Simulation summary

formula & case & theory & remark & isotropic ⁷³Ge hyperfine constant [MHz] & ⁷³Ge axial hyperfine parameter b (defined by A∥ = a + 2b) [MHz] \\
\hline
alpha-quartz GeO2 & Y on the Ge site, charge 0, spin 1/2, about C1 symmetry, nucleus: Ge with 4 O at 1.73 to 1.81 Å, 1.81 Å from the atom with the most spin & PBEsol on HSE06 geometries & a lower, rearranged state exists; the isotropic part lacks core polarization & 18.4 & 0.30 \\